Calculated properties

[MACE-MPA-0 (machine-learned potential)] LuSbO4 in P2/c: E_form = -2.59 eV atom⁻¹
[GGA-PBEsol] ordered RbSr0.5Ca0.5As in P-4m2: theoretical bandgap energy = 1.06 eV
[HSE] Ni8AgAu in P2/m (remark: doubtful: the cell isn't fully relaxed): net magnetic moment μ = 0.72 μB per atom
[PET-MAD-S 1.6+D3(BJ) (machine-learned potential)] Na3TlI4 in Cmmm: cell volume per atom = 34.8 A^3/atom